{"formula": "bismuth iron aluminum oxide (Bi3Fe2AlO9)", "sg": "Cmmm", "xc": "GGA-PBEsol", "ΔEf [eV atom⁻¹]": -1.48}
{"formula": "gallium scandium nitride (Ga5ScN6)", "sg": "R3", "xc": "GFN1-xTB (tight binding)", "C44 [GPa]": 32.55, "polycrystalline Poisson's ratio ν (Hill average)": 0.320, "longitudinal wave speed cL in a polycrystal [km/s]": 5.422, "isotropic aggregate VS [km/s]": 2.792, "θD from the mean sound velocity [K]": 403.6}